Calculated properties

* monoclinic HfSe3(001)/orthorhombic CaTiO3(100) stack: r²SCAN+rVV10 work of separation 0.388 J/m², shortest distance across 3.21 Å, interface dipole -0.189 eV
* cubic SrSe(100)/tetragonal RbN3(112) stack, lattice match 2: r²SCAN+rVV10 work of separation 0.438 J/m², shortest distance across 2.59 Å, interface dipole 1.30 eV
* cubic ZrN(100)/rhombohedral BaGeF6(10-10) stack: r²SCAN+rVV10 (remark: this method failed a lab check: work of separation) work of separation 1.70 J/m²
* rhombohedral RbHoS2(0001)/rock-salt MgO(100) stack: r²SCAN+rVV10 work of separation 0.146 J/m², shortest distance across 3.75 Å, interface dipole -0.0639 eV
* cubic BaNbO3(110)/bcc V(110) stack, lattice match 2: r²SCAN+rVV10 work of separation 2.85 J/m², shortest distance across 1.89 Å, contact potential -2.25 eV
* hexagonal BN(0001)/zinc-blende BeTe(110) stack: r²SCAN+rVV10 work of separation 0.235 J/m², shortest distance across 3.56 Å, interface dipole -0.125 eV
* cubic ScN(100)/cubic NaF(100) stack: r²SCAN+rVV10 work of separation 1.35 J/m², shortest distance across 2.36 Å, interface dipole 2.03 eV
* cubic Ir(100)/tetragonal BaSrTi2O6(110) [perovskite (100)] stack: r²SCAN+rVV10 (remark: this method failed a lab check: work of separation) work of separation 2.96 J/m²
* Pnma CaSnO3(100) on P-4m2 Ga2AsP(112) [zincblende (110)]: r²SCAN+rVV10 work of separation 1.44 J/m², shortest distance across 1.95 Å, interface dipole -0.990 eV
* trigonal CaO2H2(0001)/cubic CdTe(111)B stack: r²SCAN+rVV10 work of separation 0.552 J/m², shortest distance across 2.32 Å, interface dipole -2.43 eV
* orthorhombic Cs2P3(111)/zinc-blende AlSb(110) stack: r²SCAN+rVV10 work of separation 0.385 J/m², shortest distance across 2.47 Å, interface dipole -2.67 eV
* delafossite PtCoO2(0001)/hexagonal Cd(0001) stack, lattice match 2: r²SCAN+rVV10 work of separation 3.73 J/m², shortest distance across 2.59 Å, contact potential 1.32 eV
* Pnma Sb2Se3(100) on Fm-3m Cs2PtCl6(110): r²SCAN+rVV10 work of separation 0.156 J/m², shortest distance across 3.16 Å, interface dipole -0.118 eV
* I4/mmm In(001) on P-31m CaSb2O6(10-12): r²SCAN+rVV10 (remark: this method failed a lab check: work of separation) work of separation 1.23 J/m²
* orthorhombic ZrPtGe(100)/orthorhombic CaZrO3(001) stack: r²SCAN+rVV10 (remark: this method failed a lab check: work of separation) work of separation 2.15 J/m²
* cubic LiCl(100)/hexagonal BN(0001) stack: r²SCAN+rVV10 work of separation 0.262 J/m², shortest distance across 3.43 Å, interface dipole 0.0893 eV